PBEsol predicts that a Sb atom occupying a Ni lattice site in bunsenite (nickel(II) oxide) (on 1 of 16 sublattice sites) (remark: not the ground state) has a spin polarisation near the Fermi level of -35.16 %.

r2SCAN predicts that neutral antisite Fe on the Mn sublattice (next to 4 Fe and 8 Mn) in Cr1 Fe2 Mn5 (I4/mmm) (periodic cell with 32 atoms) (remark: doubtful) has a spin polarisation near the Fermi level of -38.15 %, a net spin moment of the cell of 72.25 μB and a largest spin moment on one atom of 3.574 μB.

r2SCAN predicts that Ti2TaCo8Al (Pmm2) (remark: doubtful: two programs disagree under PBEsol) has a spin polarisation near the Fermi level of -30.97 %.

r2SCAN predicts that F6 Fr2 Ru1 (P-3m1) has a spin polarisation near the Fermi level of -100 % and a largest spin moment on one atom of 1.327 μB.